Computed values

aqueous C6H22N4⁴⁺, singlet, protonated at amine N ×4; ligand, in any protonation state: triethylenetetramine / ωB97M-V/SMD//B3LYP-D4 with no outer waters / HOMO level: -13.435 eV / ε_LUMO (orbital may be diffuse): 0.749 eV / gas-to-solution transfer energy (continuum solvent model): -2866.4 kJ/mol / dipole moment about the center of mass: 8.47 D
an O vacancy with added N near the interface of amorphous Al2O3 on amorphous InGaZnO4, 0.4 Å into the amorphous Al2O3 from interface 2 / HSE06 (remark: one site in one model; includes a wider rearrangement of the stack; an unsure charge correction; a lower structure may be missing; not checked against measurements) / energy released on binding a free N atom, with the defect in charge state +2 both before and after: 2.23 eV / binding energy of N relative to a free N atom (positive if bound), Fermi level at the VBM of amorphous InGaZnO4: 5.99 eV / Eb(N) at EF = midgap of a-InGaZnO4 (vs. free N atom, Eb > 0 means bound): 3.37 eV / binding energy with respect to atomic N (positive = exothermic binding) at EF = EC of amorphous InGaZnO4: 4.15 eV
amorphous HfF4 model, reaction HfI2* + F* + HI(g) → HfI3* + HF(g) at a top Hf atom (originally bonded to 6 F), 1.39 nm² cell / HSE06-D3(BJ)//r2SCAN+rVV10 (remark: not checked against measurements; a state may be metastable; one site of one small amorphous model) / energy change on ligand uptake: 0.42 eV
a-Si3N4 with an areal density of 4.3 per nm² for NH2 and 4.3 per nm² for NH, reaction N-[C3H7Cl2Si]* + MoO2Cl2 → N-MoOCl2(O[C3H7Cl2Si])* at a full inhibitor layer of trichloro(propyl)silane (bound by Si(nPr)Cl3 + H* → SiC3H7Cl2* + HCl; 2.6 per nm²), less one molecule per cell,, 1.16 nm² cell, gas at 10 Pa / transition-state theory on r2SCAN+rVV10 (remark: not checked against measurements; an unconfirmed saddle; its edge-sharing tetrahedra may be unusually reactive; one patch of a glass that a learned potential made; the product can fall back, so it assumes a further step that takes 1 s; the slab has a lower form; with estimated vibrations) / log10(net TOF / s⁻¹) at 250 °C, without competing reactions: -14.5 / log10(net TOF / s⁻¹) at 400 °C, without competing reactions: -11.4 / log10(net TOF / s⁻¹) at 550 °C, without competing reactions: -10.9
otherwise hydrogen-covered silicon (001)-(2×1) surface, reaction Ge2H6(g) → Ge2H5* + H* (dissociative adsorption) at the two atoms of one dimer (bare Ge and bare Ge), 2.36 nm² cell / transition-state theory on ωB97M-V//r2SCAN+rVV10 (remark: r2SCAN+rVV10 missed its lab check on barriers) / log10 of the reaction rate per free site in s⁻¹ from the gas at 1 Torr and 400 °C: 0.4 / log10 of the reaction rate per free site in s⁻¹ from the gas at 1 Torr and 600 °C: 0.7 / log10 of the reaction rate per free site in s⁻¹ from the gas at 1 Torr and 800 °C: 0.9 / log10 of the reaction rate per free site in s⁻¹ from the gas at 1 Torr and 1000 °C: 1.1 / log10 of the rate coefficient in s⁻¹ for crossing the barrier out of the adsorbed state at 400 °C: 7.1 / log10 of the rate coefficient in s⁻¹ for crossing the barrier out of the adsorbed state at 600 °C: 8.3
amorphous InGaZnO4, O atom (bonded to 1 Ga and 3 Zn; 3.09 Å from the defect) at an O vacancy holding one H (charge +1; as H on metal; the missing O was bonded to 1 Ga and 2 Zn; nearest metals Ga at 1.7 Å, Zn at 2.2 Å, Zn at 2.3 Å, Ga at 3.2 Å and Ga at 3.4 Å) / HSE06 on r2SCAN geometries (remark: such values missed their lab check; a learned potential made the glass) / oxygen-17 quadrupolar coupling C_Q: -2.50 MHz
BN (F-43m), Sb on B's site / HSE06 (remark: a further charge may be stable) / max. stable charge state q: 2 e / lowest stable charge state: 0.00 e
single Cu adatom on the Co_0.75Sb_0.25 top layer of Co(0001) / transition-state theory on RPBE (remark: not checked against measurements; the added element's arrangement is assumed; the prefactor is assumed, and may be tenfold off) / adatom-surface atom exchange rate per path at 25 °C: 0.068 s⁻¹ / adatom-surface atom exchange rate per path at 100 °C: 34 s⁻¹ / adatom-surface atom exchange rate per path at 250 °C: 40000 s⁻¹ / adatom-surface atom exchange rate per path at 400 °C: 2e+06 s⁻¹
Sc(SH)⁻ + SH channel of dissociative attachment to Sc(SH)2 in the gas phase / CCSD(T)//ωB97X-D3(BJ) (remark: not checked against measurements) / thermodynamic threshold energy at 0 K: 2.71 eV
lutetium-doped ZrO2 in the polar Pca2_1 phase, Lu on 6.25% of cation sites with compensating V_O on 1.56% of O sites, stress-free, one quasi-random Zr30Lu2O63 cell, uniform polarization reversal with oxygen crossing the cation planes, through Pbcm / PBEsol (remark: the same calculation in r2SCAN+rVV10 missed its lab check; real films switch at far lower fields) / theoretical intrinsic coercivity from the steepest slope of the polarization-reversal path, forward: 16.0 MV/cm / intrinsic coercive field from max. dE/dP along the path, backward switching: 14.9 MV/cm
isolated Ar atom on a suspended pristine bilayer of hexagonal SiO2, in its physisorption well / HSE06-D3(BJ) on r2SCAN+rVV10 geometries / computed electronic bandgap at the Gamma point (periodic sheet, 84 atoms): 7.34 eV
gaseous HfF4(NHMe2)⁺, doublet, in loosely held pieces, cation of: (dimethylamine)tetrafluorohafnium / ωB97X-D3(BJ) / Hirshfeld atomic charge of Hf: 1.11 e / Hirshfeld (stockholder) charge of each F atom: -0.24 e / unpaired spin population on hafnium from Hirshfeld analysis: 0.00 / unpaired spin population on each fluorine from Hirshfeld analysis: 0.00